{"formula": "the reactant complex of the gas-phase silylation Sc(N(CH3)2)3 + Si2H6 → Sc(N(CH3)2)2(SiH3) + SiH3N(CH3)2", "case": "singlet", "xc": "ωB97X-D3(BJ)", "Sc–N distance (bond broken in the reaction) [Å]": 2.03, "Mayer bond index of the Sc-N bond that the reaction cleaves": 0.80, "interatomic distance for the Si–Si bond that undergoes cleavage [Å]": 2.32, "Mayer bond index of the scissile Si–Si bond": 0.93, "d(Sc–Si) for the bond formed by the reaction [Å]": 3.05, "Sc-Si Mayer bond order (bond formed by the reaction)": 0.20}